Calculated properties

* CsTlRuBr6 (P312, no. 149): r2SCAN+rVV10 shifted to the HSE06 gap long-wavelength index of refraction 2.50, electronic part of the relative permittivity (εel) 6.25, static electronic birefringence 0.777, Δn(589 nm) 1.661, photon energy at which the direct absorption coefficient reaches 1 μm⁻¹ 1.42 eV, theoretical blueshift of the absorption onset from the bandgap 0.11 eV
* AlTe (C2/m, no. 12): r2SCAN+rVV10 shifted to the HSE06 gap long-wavelength index of refraction 2.61, electronic part of the relative permittivity (εel) 6.82, real refractive index (589 nm) 2.88, static electronic birefringence 0.122, Δn(589 nm) 0.209, photon energy at which the direct absorption coefficient reaches 1 μm⁻¹ 2.31 eV
* karrooite (MgTi2O5) (Cmcm): r2SCAN shifted to the HSE06 gap long-wavelength index of refraction 2.09, electronic part of the relative permittivity (εel) 4.37, real refractive index (589 nm) 2.15, static electronic birefringence 0.094, Δn(589 nm) 0.100, Abbe's number 25; vs expt.: refractive index 2.19 (at 589 nm, middle principal value)
* SrMg14VO16 (Pmmm): r2SCAN+U shifted to the HSE06 gap long-wavelength index of refraction 1.76, electronic part of the relative permittivity (εel) 3.10, real refractive index (589 nm) 1.78, static electronic birefringence 0.022, Δn(589 nm) 0.024, photon energy at which the direct absorption coefficient reaches 1 μm⁻¹ 4.80 eV
* K3Ac2InS6 (C2/m, no. 12): r2SCAN+rVV10 shifted to the HSE06 gap long-wavelength index of refraction 2.16, electronic part of the relative permittivity (εel) 4.67, real refractive index (589 nm) 2.28, static electronic birefringence 0.105, Δn(589 nm) 0.147, Abbe's number 11
* BiPO4 (I4_1/amd, no. 141): r2SCAN shifted to the HSE06 gap+SOC long-wavelength index of refraction 2.00, electronic part of the relative permittivity (εel) 3.99, real refractive index (589 nm) 2.05, static electronic birefringence 0.119, Δn(589 nm) 0.125, Abbe's number 28
* Cs2GaAlSe4 (C2): r2SCAN+rVV10 shifted to the HSE06 gap long-wavelength index of refraction 2.07, electronic part of the relative permittivity (εel) 4.29, real refractive index (589 nm) 2.15, static electronic birefringence 0.104, Δn(589 nm) 0.114, Abbe's number 19
* TlBiNiCl6 (P312): r2SCAN+U+rVV10 shifted to the HSE06 gap long-wavelength index of refraction 1.96, electronic part of the relative permittivity (εel) 3.83, real refractive index (589 nm) 2.02, static electronic birefringence 0.035, Δn(589 nm) 0.037, Abbe's number 21